Simulation summary

When CuInSn2 (P4/mmm) is calculated with GGA-PBEsol, the E_form is 0.19 eV per atom.